Calculated properties

DFT (r2SCAN) predicts that Ag1 Ga2 Zn5 [I4/mmm, No. 139] has a NN Ag–Zn separation of 2.64 Å, a first-neighbor distance r(Ga–Ga) of 2.64 Å and a first-neighbor distance r(Zn–Zn) of 2.64 Å.

DFT (r2SCAN) predicts that As1 O6 Sc1 Zn2 [C2/c, No. 15] has an average partial charge on zinc by Bader partitioning of 1.35 e, an average partial charge on scandium by Bader partitioning of 2.10 e, an average partial charge on arsenic by Bader partitioning of 2.86 e and an average partial charge on oxygen by Bader partitioning of -1.28 e.

DFT (r2SCAN) predicts that Cu4 Mn1 Ti1 Zn2 [P4/mmm, No. 123] has a modulus of the manganese nuclear quadrupole coupling e²Qq/h of 1.31 MHz, a highest pure quadrupole resonance frequency of manganese of 0.392 MHz, a zz component of the Cu electric-field-gradient tensor in its principal axis system of -0.77 ×10²¹ V/m², an electric field gradient asymmetry η at the copper nucleus of 0.87, a modulus of the copper nuclear quadrupole coupling e²Qq/h of 4.07 MHz and a highest pure quadrupole resonance frequency of copper of 2.28 MHz.

DFT (r2SCAN) predicts that Fe1 Rh2 Sb2 Sc1 [Pmn21, No. 31] has a μ_0M of 0.30 T and a spin polarization at the Fermi level of 76 %.

r2SCAN+U predicts that F6 K1 Na2 U1 [R3, No. 146] has a m_e* in the ab plane of 0.66 m_0 and an effective mass of electrons along the crystallographic c axis of 0.55 m_0.

DFT (r2SCAN) gives Ag3 F8 Hf1 [Pm-3m, No. 221] a Fermi-level density of states g(E_F) in the presence of SOC of 0.80 per eV per atom.

DFT (r2SCAN) gives Ac1 N1 O1 [C2/m, No. 12] a formation energy relative to the convex hull of 0.0 meV/atom, an energy of cohesion of 6.06 eV/atom, a density ρ of 8.16 g/cm³ and a formation energy with SOC of -2.341 eV/atom.

r2SCAN+U predicts that Mn4 O12 Ra1 Sr3 [P-6m2, No. 187] has an electron DOS effective mass of 6.1 m_0, a conduction band effective density of states N_c at 300 K of 3.8e+20 per cm³, a ΔE to next CB (same spin) of 0.00 eV, an effective mass of a hole (m*_h) of 4.2 m_0, a hole density-of-states effective mass of 3.4 m_0 and a valence band effective density of states N_v at 300 K of 1.5e+20 per cm³.

r2SCAN+rVV10 gives CaY4Bi5 [Immm] a partial DOS of Ca 3d states at E_F per eV and Ca atom of 0.13, a partial DOS of Y 4d states at E_F per eV and Y atom of 0.16, a partial DOS of Bi 6s states at E_F per eV and Bi atom of 0.003 and a partial DOS of Bi 6p states at E_F per eV and Bi atom of 0.32.

DFT (r2SCAN) predicts that Ir1 Mg1 Pt2 [Cmmm, No. 65] has an interband ε_2 at 3 eV of 9.4 and an interband ε_2 at 5 eV of 6.1.

DFT (r2SCAN) gives Ba3 Ce1 O9 Ru2 [P63/mmc, No. 194] a theoretical minimum direct band gap of 0.23 eV.

DFT (r2SCAN) predicts that Ti5TaCo4 [P4/mmm] has an unscreened free-electron (Drude) plasma energy of 3.71 eV, a minimum Drude plasma frequency over polarization directions of 2.77 eV, an energy of the lowest-lying plasmon of 16.75 eV, a fraction of incident sunlight absorbed by an opaque specimen of 45 %, a T_vis of a 10 nm film of 21 % and a width of the photon-energy range with hyperbolic dispersion of 0.00 eV.

DFT (r2SCAN) predicts that Lu2GeO5 [P21/c] has an energy separation between the two highest valence bands of 0.00 eV.

DFT (r2SCAN) gives minium (red lead) a dE_g/dP of 11.4 meV/GPa, a theoretical change in band gap per unit volumetric strain of -0.52 eV, a theoretical direct-gap volume deformation potential a_V of -0.80 eV and a bulk modulus B of 46.0 GPa.

r2SCAN+U+rVV10 predicts that Ag1 Cl6 K1 Mo1 [P-31c, No. 163] has a magnetic moment of 0.2 Bohr magnetons per atom.

DFT (r2SCAN) predicts that B2 In1 Rh5 Zn2 [P4/mbm, No. 127] has an unscreened plasma frequency of 4.12 eV, a root-mean-square Fermi velocity of 5.71 ×10⁵ m/s, a ρλ of 17.2 ×10⁻¹⁶ Ω m², a minimum plasma frequency of 3.14 eV, a largest principal plasma frequency of 5.59 eV and a ρ × λ (best axis) of 9.43 ×10⁻¹⁶ Ω m².

DFT (r2SCAN) predicts that Ge1 Li1 O4 Sc1 [Pnma, No. 62] has an elastic constant C44 of 52.1 GPa, an elastic constant C55 of 59.3 GPa and an elastic constant C66 of 60.6 GPa.

DFT (r2SCAN) gives Ca2 Ir1 Na2 O6 [C2/m, No. 12] a m_e* of 9.20 m_0.

DFT (r2SCAN) predicts that Ta2Ru5Ge [Pbam] has a Fermi-level density of states g(E_F) in the presence of SOC of 0.54 per eV per atom.

DFT (r2SCAN) gives Cu2 Ga2 Hf1 Zr1 [P-6m2, No. 187] a product of resistivity and electron mean free path along the least favourable axis of 56.2 ×10⁻¹⁶ Ω m².

r2SCAN+rVV10 shifted to the HSE06 gap predicts that C16H18Cu3N2O18P4 [P-1, No. 2] has a zero-frequency electronic refractive index of 1.69, an optical dielectric constant of 2.87, a n(589 nm) of 1.72, a zero-frequency electronic birefringence Δn(0) of 0.254, a birefringence at 589 nm of 0.286 and an Abbe coefficient of 34.

r2SCAN+rVV10 predicts that La3 N2 Sn1 [Pmmn, No. 59] has a N(E_F) of 0.53 per eV per atom.

r2SCAN+rVV10 shifted to the HSE06 gap gives C6H20N2S6 [P2/c, No. 13] a refractive index n along [010] at λ = 589 nm of 1.78, a refractive index (589 nm, 8° from c) of 1.83 and a refractive index at 589 nm nearly parallel to a* of 2.23.

r2SCAN+rVV10 predicts that Cs1 S2 Ti1 [Ama2, No. 40] has a hole effective mass along the a axis of 3.0 m_0.